DFT results

formula & symmetry & case & functional & remark & result \\
\hline
trigonal F$_{6}$Mg$_{2}$Sr & No. 162 & - & Boltzmann equation in r2SCAN & - & coherence fraction κ$_{C}$/(κ$_{P}$ + κ$_{C}$) at 300 K from r2SCAN BTE calculations 7.00 %; κ$_{L}$ anisotropy (max/min) at 300 K from the r²SCAN phonon BTE 1.37; lattice thermal conductivity along the least conductive direction at 300 K (BTE, r2SCAN) 4.34 W/mK; mean fractional phonon linewidth at T = 300 K from r²SCAN Boltzmann transport calculations 2.30 %; average lattice thermal conductivity at 300 K (r2SCAN) 5.4 W/mK \\
monoclinic Ca$_{2}$N$_{8}$Si$_{5}$ & No. 9 & - & G0W0@r2SCAN & - & calculated smallest direct gap from G₀W₀, neglecting the electron–hole interaction 5.62 eV \\
keutschite (Cu$_2$AgAsS$_4$) & - & (112) slab & r2SCAN & may be polar & γ$_{surf}$ 0.38 J/m^2 \\
orthorhombic Au$_{2}$BaGeSe$_{4}$ & No. 20 & - & HSE06 & - & calculated direct band gap 1.30 eV; calculated band-gap energy (incl. SOC) 1.25 eV \\
orthorhombic HfNb$_{6}$Ta$_{5}$ & No. 71 & - & the bands' velocities (r2SCAN, with PBEsol's spin-orbit correction) & - & plasma frequency ω$_{p}$ (r²SCAN, with any spin-orbit correction) 6.21 eV \\
trigonal Al$_{2}$SiTe (0001) & No. 164 & - & r2SCAN+rVV10 & - & γ$_{surf}$ 0.12 J/m^2 \\
orthorhombic beryllium silicon nitride & - & - & r2SCAN & - & calculated direct band gap 5.96 eV \\
GdIrGe & Pnma & - & r2SCAN & - & formation enthalpy -0.94 eV atom⁻¹ \\